Computed values

| crystal | system | functional | remark | equilibrium trap charge state with EF at Ev of a-InGaZn4O7 [e] | q(EF = E_CBM), a-InGaZn4O7 [e] |
|---|---|---|---|---|---|
| nitrogen on the oxygen site near the interface of a-Al2O3 on a-InGaZn4O7 | within non-crystalline InGaZn4O7, 6.4 Å from interface no. 1 | hybrid DFT (HSE06) | one site in one model; shallow levels aren't counted; includes a wider rearrangement of the stack | 3 | -1 |
| Zn vacancy near the amorphous HfO2/amorphous InGaZn4O7 interface | within non-crystalline InGaZn4O7, 2.2 Å from interface no. 1 | DFT (r2SCAN) | one site in one model; shallow levels aren't counted; the defect moves or rebonds away from this site; includes a wider rearrangement of the stack | 1 | -2 |